When a neutral In interstitial in In2GaAl3P6 [Pm] (24-atom cell) is calculated with r2SCAN meta-GGA, the largest displacement of a host atom is 2.192 Å.
We ran MACE-MPA-0 (machine-learned potential) on CsHgTlCl6 [P312] and found that its volume is 38 Å³/atom.